[HSE06 (partly with r²SCAN force constants) + T-matrix and Boltzmann transport] monoclinic Ga2O3, fluorine at the oxygen position, threefold (two octahedral Ga neighbors) O site, charge +1, no free-carrier scattering, 1e20 defects/cm³ (remark: the same calculation in r2SCAN missed its lab check on dopants that give free carriers; the defect's scattering is probably a little low): mean phonon scattering rate at 1.5 THz due solely to defect-induced IFC changes = 0.57 ns⁻¹, mean phonon scattering rate at 2 THz due solely to defect-induced IFC changes = 2.7 ns⁻¹, mean phonon scattering rate at 3 THz due solely to defect-induced IFC changes = 17 ns⁻¹, mean phonon scattering rate at 4 THz due solely to defect-induced IFC changes = 33 ns⁻¹, mean phonon scattering rate at 6 THz due solely to defect-induced IFC changes = 41 ns⁻¹
[PBEsol (partly with r²SCAN force constants) + T-matrix and Boltzmann transport] diamond cubic Si (Fd-3m), C on Si's site, neutral, 1e20 defects/cm³ (remark: the same calculation in r2SCAN missed its lab check): mean phonon scattering rate at 1 THz due solely to defect-induced IFC changes = 0.018 ns⁻¹, mean phonon scattering rate at 1.5 THz due solely to defect-induced IFC changes = 0.11 ns⁻¹, mean phonon scattering rate at 2 THz due solely to defect-induced IFC changes = 0.45 ns⁻¹, mean phonon scattering rate at 3 THz due solely to defect-induced IFC changes = 8.5 ns⁻¹, mean phonon scattering rate at 4 THz due solely to defect-induced IFC changes = 56 ns⁻¹, mean phonon scattering rate at 6 THz due solely to defect-induced IFC changes = 130 ns⁻¹
[r²SCAN + T-matrix and Boltzmann transport] C (Fd-3m), interstitial iron, neutral, 2 unpaired electrons, 1e20 defects/cm³ (remark: this method missed its lab check; leaves out scattering by the defect's spin or reorientation): mean phonon scattering rate at 4 THz due solely to defect-induced IFC changes = 1.8 ns⁻¹, mean phonon scattering rate at 6 THz due solely to defect-induced IFC changes = 12 ns⁻¹, mean phonon scattering rate at 8 THz due solely to defect-induced IFC changes = 55 ns⁻¹, mean phonon scattering rate at 12 THz due solely to defect-induced IFC changes = 250 ns⁻¹, mean phonon scattering rate at 16 THz due solely to defect-induced IFC changes = 220 ns⁻¹, mean phonon scattering rate at 24 THz due solely to defect-induced IFC changes = 200 ns⁻¹
[r²SCAN + T-matrix and Boltzmann transport] beta-SiC, gallium at the carbon position, charge -1, no free-carrier scattering, 1e20 defects/cm³ (remark: this method missed its lab check on dopants that give free carriers; the defect's scattering is probably a little low): mean phonon scattering rate at 2 THz due solely to defect-induced IFC changes = 0.11 ns⁻¹, mean phonon scattering rate at 3 THz due solely to defect-induced IFC changes = 0.60 ns⁻¹, mean phonon scattering rate at 4 THz due solely to defect-induced IFC changes = 2.3 ns⁻¹, mean phonon scattering rate at 6 THz due solely to defect-induced IFC changes = 22 ns⁻¹, mean phonon scattering rate at 8 THz due solely to defect-induced IFC changes = 170 ns⁻¹, mean phonon scattering rate at 12 THz due solely to defect-induced IFC changes = 100 ns⁻¹